Computed values

According to GW (G0W0@r²SCAN), FeGeSbO6 (P42nm) has a calculated Eg (direct) of 3.42 eV, a calculated energy gap including spin-orbit interaction of 3.42 eV, a quasiparticle residue at the top of the valence band of 0.74 and a quasiparticle weight at the conduction band minimum of 0.67.